Formula; Case; Functional; Remark; Result
Cl_Co substitutional defect at the coincidence-site interface of B20-type CoSi(001) and Ti-terminated TiN(111); 1 solute per 1.15 nm², 6:15 surface unit cell match, twist angle 0°, TiN strain 1.5% and -2.4%; r²SCAN; "not checked against measurements; an idealized interface, with no sites tried inside the TiN; the host has moments that may be an artifact; the interface was relaxed in a higher electronic state; the solute relaxes over 1 Å off that site"; segregation energy at the most stable site, relative to a substitutional site in bulk CoSi (negative = favorable segregation) -4.06 eV
As substituting Si at the coincidence heterointerface of B20-structure CoSi(001) with O-terminated α-quartz SiO₂(0001); solute substitution for Si at a distance of 1.2 Å from the interface plane, one solute per 1.54 nm², 8:7 surface-cell coincidence, 0° rotation, strain on SiO₂ 2.9% and 1.8%; r²SCAN; "not checked against measurements; an idealized interface, with no sites tried inside the SiO2; the partner has distorted; the host has moments that may be an artifact; the interface was relaxed in a higher electronic state"; segregation energy from substitutional solution in the CoSi bulk (negative when the solute is bound) -1.44 eV
Co substituting for Si at the coincidence interface of B20 CoSi(001) with Ta-terminated WC-type TaN(0001); one antisite atom per 1.54 nm², 8:21 coincidence of surface cells, 0° rotation, TaN strained by -0.5% and -1.5%; r²SCAN; "not checked against measurements; an idealized interface, with no sites tried inside the TaN; the host has moments that may be an artifact; the interface was relaxed in a higher electronic state"; segregation energy at the most stable site, relative to a substitutional site in bulk CoSi (negative = favorable segregation) -1.20 eV